Simulation summary

Within DFT (r2SCAN), BaThV2O8 in P-3m1 is found to have a minimum V–O interatomic distance of 1.64 Å, a minimum Th–O interatomic distance of 2.30 Å and a minimum Ba–O interatomic distance of 2.84 Å.